{"compound": "pseudomorphic Rh on O-terminated TiN(111) (1 ML O at the next N positions)", "system": "θ = 2 ML", "method": "r2SCAN+rVV10", "remark": "an idealized termination", "work function Φ [eV]": 4.63, "closest film–substrate contact to O, first film layer [Å]": 2.17, "first-layer Bader charge per atom [e]": 0.21, "unsigned Hirshfeld spin moment per atom in the outermost layer [μB]": 1.61, "ε_d − E_F (top layer) [eV]": -1.63}
{"compound": "CO-covered Mo(111)", "system": "1.2 nm² surface supercell", "method": "rev-vdW-DF2", "remark": "the surface itself rearranges", "eΦ at an adsorbate coverage of 19.1 per nm² [eV]": 5.85, "adsorbate Bader charge, averaged over the adlayer, at 19.1 adsorbates/nm² [e]": -0.66}
{"compound": "adlayer of atomic Ti on Al-terminated γ-TiAl(110)", "system": "1.37 nm² surface supercell", "method": "rev-vdW-DF2", "eΦ at an adsorbate coverage of 0.7 per nm² [eV]": 4.01, "adsorbate Bader charge, averaged over the adlayer, at 0.7 adsorbates/nm² [e]": 0.50, "eΦ at an adsorbate coverage of 17.5 per nm² [eV]": 3.51, "eΦ at an adsorbate coverage of 19.0 per nm² [eV]": 3.67, "adsorbate Bader charge, averaged over the adlayer, at 19.0 adsorbates/nm² [e]": 0.16}
{"compound": "hexagonal tungsten carbide", "space_group": "No. 187", "system": "unsupported nanowire of diameter 0.83 nm with its axis along [10-10], made, 26 atoms/cell, cell formula W13C13", "method": "PBEsol on rescaled r2SCAN geometries", "remark": "this method missed its lab check on elements' work functions", "work function [eV]": 4.47}
{"compound": "Br-covered Cu(111) at a coverage of 18.2 Br atoms/nm², starting from the clean surface", "system": "surface unit cell of 0.66 nm²", "method": "RPBE//r2SCAN+rVV10", "remark": "a rebuilt layer, which a real surface needn't reach; r2SCAN+rVV10 missed its lab check on level shifts", "work function Φ [eV]": 5.68, "shift in work function (ΔΦ) caused by the surface modification [eV]": 1.02}
{"compound": "pseudomorphic V on bare MgO(100)", "system": "2 monolayers", "method": "r2SCAN+rVV10", "work function Φ [eV]": 3.38, "closest film–substrate contact to O, first film layer [Å]": 2.16, "first-layer Bader charge per atom [e]": 0.05, "unsigned Hirshfeld spin moment per atom in the outermost layer [μB]": 2.08, "ε_d − E_F (top layer) [eV]": 0.78}
{"compound": "cubic nickel disilicide", "space_group": "No. 225", "system": "suspended (111)-oriented film, 0.62 nm in thickness,, slab of 6 atomic layers cleaved to leave Si 0.78 Å above the underlying Ni plane on each face, upper face carrying an ordered array of 8 F adatoms per nm²", "method": "RPBE on rescaled r2SCAN geometries", "remark": "this method missed its lab check on elements' work functions", "(Φ_top + Φ_bottom)/2 [eV]": 5.88}
{"compound": "CH3O adlayer on Si-terminated C54-TiSi2(111)", "system": "1.36 nm² surface supercell", "method": "rev-vdW-DF2", "remark": "the surface itself rearranges", "eΦ at an adsorbate coverage of 2.9 per nm² [eV]": 3.90, "adsorbate Bader charge, averaged over the adlayer, at 2.9 adsorbates/nm² [e]": -0.82, "eΦ at an adsorbate coverage of 5.9 per nm² [eV]": 3.43, "adsorbate Bader charge, averaged over the adlayer, at 5.9 adsorbates/nm² [e]": -0.82, "eΦ at an adsorbate coverage of 7.3 per nm² [eV]": 2.85, "adsorbate Bader charge, averaged over the adlayer, at 7.3 adsorbates/nm² [e]": -0.84}
{"compound": "cubic iridium", "space_group": "No. 225", "system": "suspended (111)-oriented film, 3.11 nm in thickness,, 14-atomic-layer slab, ordered H adsorption on the top side at a coverage of 7.8 × 10¹⁴ atoms/cm²", "method": "PBEsol on rescaled r2SCAN geometries", "remark": "this method missed its lab check on elements' work functions", "(Φ_top + Φ_bottom)/2 [eV]": 5.54}
{"compound": "pseudomorphic Mo on V(110)", "system": "3 monolayers", "method": "r2SCAN+rVV10", "remark": "the slab's magnetism may be an artefact", "work function Φ [eV]": 5.00, "closest film–substrate contact to V, first film layer [Å]": 2.65, "first-layer Bader charge per atom [e]": -0.23, "unsigned Hirshfeld spin moment per atom in the outermost layer [μB]": 0.00, "ε_d − E_F (top layer) [eV]": -0.25}
{"compound": "an adlayer of atomic Si on Co/Si-terminated CoSi2(110)", "system": "1.21 nm² cell", "method": "rev-vdW-DF2", "remark": "lies above a mixture of thinner and denser layers in rev-vdW-DF2", "eΦ at an adsorbate coverage of 9.9 per nm² [eV]": 4.68, "adsorbate Bader charge, averaged over the adlayer, at 9.9 adsorbates/nm² [e]": 0.07}
{"compound": "Cl-covered Pd(110) at a coverage of 18.7 Cl atoms/nm², starting from the clean surface", "system": "surface unit cell of 0.86 nm²", "method": "rev-vdW-DF2//r2SCAN+rVV10", "remark": "a rebuilt layer, which a real surface needn't reach; its electronic state is in doubt; r2SCAN+rVV10 missed its lab check on level shifts; r2SCAN+rVV10's magnetism here may be an artefact", "work function Φ [eV]": 5.97, "shift in work function (ΔΦ) caused by the surface modification [eV]": 0.93}
{"compound": "cubic Al1 Ir1", "space_group": "No. 221", "system": "suspended (100)-oriented film, 1.05 nm in thickness,, 7 atomic planes thick, aluminum outermost on each side", "method": "PBEsol on rescaled r2SCAN geometries", "remark": "this method missed its lab check on elements' work functions", "work function [eV]": 4.34}
{"compound": "pseudomorphic Fe on Mo(110)", "system": "1 monolayer", "method": "r2SCAN+rVV10", "work function Φ [eV]": 4.36, "closest film–substrate contact to Mo, first film layer [Å]": 2.53, "first-layer Bader charge per atom [e]": -0.05, "unsigned Hirshfeld spin moment per atom in the outermost layer [μB]": 2.95, "ε_d − E_F (top layer) [eV]": -1.21}
{"compound": "bare W(110) surface", "system": "inhibitor layer of hexamethyldisilazane (bound by SiMe3(NHSiMe3) → Si2C6H18N* + ½ H2), 0.7 molecules per nm² in a 1.48 nm² surface cell", "method": "r2SCAN+rVV10", "work function Φ [eV]": 3.73}
{"compound": "adlayer of iPr-amd on Al-terminated θ-CuAl2(001)", "system": "1.83 nm² cell, iPr-amd: N,N'-diisopropylacetamidinate", "method": "rev-vdW-DF2", "remark": "the surface itself rearranges; at best metastable in rev-vdW-DF2; may be far too high, as forms that rebuild the surface were set aside", "eΦ at an adsorbate coverage of 2.7 per nm² [eV]": 2.39}
{"compound": "pseudomorphic Pd film on the bare Ti-terminated TiN(111) surface", "system": "1 ML coverage", "method": "r2SCAN+rVV10", "remark": "the slab's magnetism may be an artefact", "work function Φ [eV]": 4.15, "closest film–substrate contact to Ti, first film layer [Å]": 2.64, "first-layer Bader charge per atom [e]": -0.65, "unsigned Hirshfeld spin moment per atom in the outermost layer [μB]": 0.00, "ε_d − E_F (top layer) [eV]": -2.54}
{"compound": "tetragonal niobium phosphide", "space_group": "No. 109", "system": "suspended (112)-oriented film, 0.44 nm in thickness,, 4 atomic layers thick, inequivalent surfaces, Nb termination on top", "method": "PBEsol on rescaled r2SCAN geometries", "remark": "this method missed its lab check on elements' work functions", "(Φ_top + Φ_bottom)/2 [eV]": 4.61}
{"compound": "an adlayer of atomic N on Al/Co-terminated CoAl(110)", "system": "0.91 nm² cell", "method": "rev-vdW-DF2", "remark": "the surface itself rearranges; lies above a mixture of thinner and denser layers in rev-vdW-DF2", "eΦ at an adsorbate coverage of 8.8 per nm² [eV]": 4.81, "adsorbate Bader charge, averaged over the adlayer, at 8.8 adsorbates/nm² [e]": -1.77}
{"compound": "cubic titanium mononitride", "space_group": "No. 225", "system": "unsupported nanowire of diameter 0.48 nm with its axis along [111], made, 14 atoms/cell, cell formula Ti7N7", "method": "RPBE on rescaled r2SCAN geometries", "remark": "this method missed its lab check on elements' work functions", "work function [eV]": 3.13}
{"compound": "pseudomorphic Zn overlayer on Ru(0001)", "system": "θ = 2 ML", "method": "r2SCAN+rVV10", "work function Φ [eV]": 4.61, "closest film–substrate contact to Ru, first film layer [Å]": 2.66, "first-layer Bader charge per atom [e]": 0.10, "unsigned Hirshfeld spin moment per atom in the outermost layer [μB]": 0.00}
{"compound": "bare Ru(0001) surface", "system": "inhibitor layer of chlorotrimethylsilane (bound by SiMe3Cl → SiC3H8Cl* + ½ H2), 0.6 molecules per nm² in a 1.57 nm² surface cell", "method": "r2SCAN+rVV10", "work function Φ [eV]": 4.34}
{"compound": "NO-covered Rh(211)", "system": "1.07 nm² surface supercell", "method": "rev-vdW-DF2", "eΦ at an adsorbate coverage of 7.5 per nm² [eV]": 5.98, "adsorbate Bader charge, averaged over the adlayer, at 7.5 adsorbates/nm² [e]": -0.36, "eΦ at an adsorbate coverage of 9.4 per nm² [eV]": 6.01, "adsorbate Bader charge, averaged over the adlayer, at 9.4 adsorbates/nm² [e]": -0.36, "eΦ at an adsorbate coverage of 11.2 per nm² [eV]": 6.03, "adsorbate Bader charge, averaged over the adlayer, at 11.2 adsorbates/nm² [e]": -0.35}
{"compound": "an adlayer of atomic F on N-terminated ε-TaN(10-11)", "system": "1.12 nm² cell", "method": "rev-vdW-DF2", "remark": "the surface itself rearranges; at best metastable in rev-vdW-DF2; may be far too high, as forms that rebuild the surface were set aside", "eΦ at an adsorbate coverage of 19.7 per nm² [eV]": 7.31, "adsorbate Bader charge, averaged over the adlayer, at 19.7 adsorbates/nm² [e]": -0.59}
{"compound": "Al", "space_group": "Fm-3m", "system": "free-standing 0.87 nm diameter [100] nanowire, 15 atoms per repeat", "method": "DFT (r2SCAN)", "remark": "this method missed its lab check on elements' work functions", "work function [eV]": 4.29}
{"compound": "pseudomorphic Fe on Os(0001)", "system": "3 monolayers", "method": "r2SCAN+rVV10", "work function Φ [eV]": 4.46, "closest film–substrate contact to Os, first film layer [Å]": 2.61, "first-layer Bader charge per atom [e]": 0.23, "unsigned Hirshfeld spin moment per atom in the outermost layer [μB]": 3.06, "ε_d − E_F (top layer) [eV]": -1.27}
{"compound": "pseudomorphic Ni overlayer on Al(100)", "system": "θ = 3 ML", "method": "r2SCAN+rVV10", "work function Φ [eV]": 4.56, "closest film–substrate contact to Al, first film layer [Å]": 2.42, "unsigned Hirshfeld spin moment per atom in the outermost layer [μB]": 0.89, "ε_d − E_F (top layer) [eV]": -1.62}
{"compound": "TaP", "space_group": "I41md", "system": "free-standing 1.16 nm thick (100) film, 7 atomic layers", "method": "RPBE on rescaled r2SCAN geometries", "remark": "this method missed its lab check on elements' work functions", "work function [eV]": 4.60}
{"compound": "acac overlayer on the mixed Al/Rh termination of RhAl(110)", "system": "1.77 nm² cell, acac: acetylacetonate", "method": "rev-vdW-DF2", "remark": "the surface itself rearranges; at best metastable in rev-vdW-DF2", "eΦ at an adsorbate coverage of 5.1 per nm² [eV]": 4.02, "adsorbate Bader charge, averaged over the adlayer, at 5.1 adsorbates/nm² [e]": -0.86}
{"compound": "H-covered Ni(111) at a coverage of 14.4 H atoms/nm², starting from the clean surface", "system": "surface unit cell of 0.62 nm²", "method": "RPBE//r2SCAN+rVV10", "remark": "its electronic state is in doubt; r2SCAN+rVV10 missed its lab check on level shifts", "work function Φ [eV]": 4.96, "shift in work function (ΔΦ) caused by the surface modification [eV]": 0.04}
{"compound": "cubic scandium trialuminide", "space_group": "No. 221", "system": "suspended (111)-oriented film, 0.94 nm in thickness,, 4-atomic-layer-thick film", "method": "PBEsol on rescaled r2SCAN geometries", "remark": "this method missed its lab check on elements' work functions", "work function [eV]": 4.34}
{"compound": "pseudomorphic Cu overlayer on Pd(110)", "system": "θ = 2 ML", "method": "r2SCAN+rVV10", "remark": "the program warned about an electronic state; the slab's magnetism may be an artefact", "work function Φ [eV]": 4.26, "closest film–substrate contact to Pd, first film layer [Å]": 2.69, "first-layer Bader charge per atom [e]": 0.13, "unsigned Hirshfeld spin moment per atom in the outermost layer [μB]": 0.01, "ε_d − E_F (top layer) [eV]": -2.00}